DFT results

r²SCAN on r²SCAN+rVV10 geometries gives one H2O molecule in SnO2 in the amorphous state (at one cell's lowest site, centred 1.99 Å from the nearest atom of the undisturbed glass, closest contact H to O 1.45 Å) (remark: not checked against measurements; a learned potential made the glass; for the intact gas, which may also react with the glass) an energy of solution from the gas phase (negative if energetically favourable) of 0.25 eV.
PBEsol on r²SCAN geometries predicts that a K-for-Ni substitution in nickel disilicide (NiSi2) (Fm-3m, No. 225) (remark: not checked against measurements) has a solution energy of K relative to bulk K and bulk Ni of 8.09 eV.
DD-PBE0 on r²SCAN geometries predicts that a single interstitial Ni atom in a-La2Si2O7 (charge -1, Fermi level at mid-gap, mean over cells' lowest sites) (remark: not checked against measurements; a learned potential made the glass) has an E_sol (ref. free Ni atom) of 0.14 eV.
r²SCAN+rVV10 on rescaled r²SCAN geometries gives the V_Al–B complex in purple gold (AuAl2) (Fm-3m, No. 225) (B next to 7 Al and 1 Au, one Au atom moved from its own site to a site of Al, including the vacancy's formation, B taken from α-rhombohedral B, removed Al referred to the pure element) (remark: not checked against measurements) a solution energy E_sol excluding zero-point energy of 2.45 eV.
RPBE on rescaled r²SCAN geometries gives interstitial He in Ru2Al3 (I4/mmm) (most stable site, He taken from He gas) (remark: not checked against measurements) a solution energy E_sol excluding zero-point energy of 4.30 eV and a solution energy E_sol with r²SCAN ZPE of 4.40 eV.
RPBE on rescaled r²SCAN geometries gives the V_Ni–Cl complex in Ni2Al3 (P-3m1, No. 164) (Cl next to 4 Al, including the vacancy's formation, Cl taken from HCl with release of H2, removed Ni referred to the pure element) (remark: not checked against measurements) a solution energy E_sol excluding zero-point energy of 3.60 eV and a solution energy E_sol with r²SCAN ZPE of 3.59 eV.
r²SCAN+rVV10 on r²SCAN geometries predicts that zinc interstitial in amorphous hydrogenated silicon, 10 at.% hydrogen (charge 0, mean over cells' lowest sites) (remark: not checked against measurements; a learned potential made the glass; the glass settled further in some cells) has a solution energy with bulk zinc as the reference state of -0.19 eV and an E_sol (ref. free Zn atom) of -1.88 eV.
r2SCAN predicts that a Ni-for-Si substitution in titanium monosilicide (TiSi) (Pnma, No. 62) (rich limits set by the pure elements or spontaneous vacancies, ignoring other compounds) (remark: not checked against measurements) has a Ni impurity formation energy in the Ti-rich limit, referenced to bulk Ni of -0.73 eV and a Ni impurity formation energy in the Si-rich limit, referenced to bulk Ni of 0.88 eV.
optB86b-vdW on r²SCAN geometries gives interstitial Au in ZrC (Fm-3m) (remark: not checked against measurements; it pushes an atom of C off its site) an E_sol(Au) vs. bulk Au of 6.68 eV.
PBEsol on r²SCAN geometries predicts that Ir in an interstitial position in vanadium aluminum carbide (V2AlC) (P63/mmc, No. 194) (remark: not checked against measurements) has an E_sol(Ir) vs. bulk Ir of 2.48 eV.
RPBE on rescaled r²SCAN geometries predicts that the V_Al–Ar complex in platinum dialuminide (PtAl2) (Fm-3m, No. 225) (Ar next to 4 Pt and 6 Al, including the vacancy's formation, Ar taken from Ar gas, removed Al referred to the pure element) (remark: not checked against measurements) has a solution energy E_sol excluding zero-point energy of 5.90 eV and a solution energy E_sol with r²SCAN ZPE of 5.93 eV.
r2SCAN gives Be in an interstitial position in hafnium mononitride (HfN) (Fm-3m, No. 225) (remark: not checked against measurements; it pushes an atom of N off its site) an E_sol(Be) vs. bulk Be of 4.87 eV.
r2SCAN gives an extra W atom in amorphous Ni55W45 (relaxed from the largest voids, mean over sites) (remark: not checked against measurements; a learned potential made the glass) a solution energy with bulk tungsten as the reference state of 1.15 eV and a solution energy at the transition state of the lowest-barrier hop (bulk W reference) of 3.17 eV.
DD-PBE0 on r²SCAN geometries gives an extra Sc atom in amorphous Si2N2O (charge +3, Fermi level at mid-gap, mean over cells' lowest sites) (remark: not checked against measurements; a learned potential made the glass; the guest binds to a flaw of the glass in some cells) an E_sol (ref. free Sc atom) of -3.51 eV.
r²SCAN+rVV10 on r²SCAN geometries predicts that a single interstitial Co atom in a-HfAl2O5 (charge +3, Fermi level at mid-gap, mean over cells' lowest sites) (remark: not checked against measurements; a learned potential made the glass) has a solution energy with bulk cobalt as the reference state of 1.95 eV and an E_sol (ref. free Co atom) of -2.94 eV.
PBEsol on r²SCAN geometries gives a single interstitial Ag atom in a-Si4O5N2 (charge +2, Fermi level at mid-gap, mean over cells' lowest sites) (remark: not checked against measurements; a learned potential made the glass; charge or spin leaves the guest in some cells) a solution energy with bulk silver as the reference state of 4.79 eV and an E_sol (ref. free Ag atom) of 1.71 eV.